First-principles data

When an O vacancy (charge +1; the missing O was bonded to 1 In, 1 Ga and 1 Zn; nearest metals In at 2.3 Å, Zn at 2.6 Å, Zn at 2.8 Å, Ga at 2.9 Å and In at 3.1 Å) in low-density amorphous structure of InGaZnO4 at 5.24 grams per cubic centimetre is calculated with HSE06 on r²SCAN geometries (remark: not checked against measurements; a learned potential made the glass; it may ionize in a larger cell; this form is never the stable one in HSE06), the square root of the second central moment of the full EPR spectrum due to In, Ga and H hyperfine interactions is 605.7 mT, the overall ESR hyperfine broadening from In, Ga and H nuclei (standard deviation σ, single dominant nucleus excluded) is 19.5 mT and the spin delocalization (participation ratio, fraction of the ~170-atom cell) is 0.026.